{"formula": "Cs2LiAlAs2", "sg": "Pmmn", "xc": "r2SCAN+rVV10", "net moment [μB/atom]": 0.00}